* O-site C with added H close to the a-Al$_{2}$O$_{3}$/a-InGaZnO$_{4}$ interface, 6.3 Å from interface 2 on the amorphous InGaZnO$_{4}$ side: HSE06 (remark: one site in one model; the defect moves or rebonds away from this site; an unsure charge correction; its depth differs with its charge; the passivant doesn't stay bonded at the defect; not checked against measurements) passivation reaction energy (negative if exothermic) exchanging atoms with H2 molecules (Fermi level at mid-gap of amorphous InGaZnO4) -1.26 eV